Simulation summary

At the DFT (r2SCAN) level, InGaAlBSb4 (No. 82) (remark: doubtful) shows a static dielectric constant of 15.
At the MS-B86bl level, TaW2Mo (Pm) shows a density of states within about 0.2 eV of the Fermi level of 0.373 states/eV per atom and a mean Fermi velocity of 7.688 10⁵ m/s.
At the DFT (LDA) level, NbPt (No. 123) (remark: without LO-TO splitting) shows a highest zone-center phonon of 197 cm-1.
According to revTPSS, In4GaNSb4 (No. 160) has a theoretical band gap of 0.0 eV.
At the DFT (r2SCAN) level, YAgOS (No. 166) (remark: without LO-TO splitting) shows a highest zone-center phonon of 488 cm-1.
According to hybrid DFT (HSE06), NaAu2PSe4 (No. 23) (1.5 GPa) has a theoretical smallest direct gap of 1.761 eV.
At the SCAN level, AlBAsSb (No. 25) shows a formation energy of 0.1 eV/atom.
According to DFT (PBEsol), CdAlPS (No. 160) has a volume of 22 Å³/atom.